{"formula": "Si at the bcc Mo Σ11 (332)[1-10] symmetric tilt boundary", "case": "solute replacing Mo at 3.8 Å from the GB plane, coverage of 1 atom per 0.93 nm²", "xc": "r2SCAN meta-GGA", "remark": "this method missed its lab check", "segregation energy from a substitutional site in bulk Mo (negative if bound) [eV]": 0.06}